Crystal; Method; Shear modulus (Hill average) [GPa]; Young's modulus (Hill average) [GPa]; Elastic constant C11 [GPa]; Elastic constant C12 [GPa]; Elastic constant C13 [GPa]; Elastic constant C33 [GPa]
B4 MgS; MACE-MPA-0 (machine-learned potential); 19.26; 51.70; 81.83; 46.31; 40.12; 76.47